[PBEsol on HSE06 geometries] monoclinic zirconium(IV) oxide, F_O-Nb_Zr pair, charge +1, spin 1/2, on the O site with 3 Zr at a mean 2.09 Å, about C1 symmetry, nucleus: Nb with 6 O at 1.99 to 2.22 Å and 1 F at 2.23 Å, part of the defect and with the most spin (remark: transition-metal guests' couplings missed their lab check; the orbital term is left out, and may be large): anisotropic hyperfine constant b of ⁹³Nb (A∥ = a + 2b) = -98.2 MHz
[DD-PBE0 on HSE06 geometries] monoclinic hafnium(IV) oxide, Nb_Hf-Zr_Hf pair, charge 0, spin 1/2, about C1 symmetry, nucleus: Nb with 7 O at 2.00 to 2.26 Å, part of the defect and with the most spin (remark: transition-metal guests' couplings missed their lab check; the orbital term is left out, and may be large): anisotropic hyperfine constant b of ⁹³Nb (A∥ = a + 2b) = 108 MHz